Calculated properties

Ga-Zn-O in the amorphous phase (Ga:Zn at. ratio 1:5), Zn atom (bonded to 3 O; to 4 O without the defect; 2.25 Å from the defect) at an O vacancy holding two H (charge +2; as one H on metal and a hydroxyl; the missing O was bonded to 4 Zn; nearest metals Zn at 1.9 Å, Zn at 1.9 Å, Zn at 2.3 Å, Zn at 2.9 Å and Zn at 3.1 Å); DFT (r2SCAN) (remark: such values missed their lab check; a learned potential made the glass); ⁶⁷Zn quadrupolar coupling constant C_Q: 51.6 MHz; EFG tensor asymmetry: 0.26